DFT results

- trigonal As2Se3 (P-3m1, #164), nanosheet, layer count 3: HSE06+D3 electron effective mass 0.10 m_e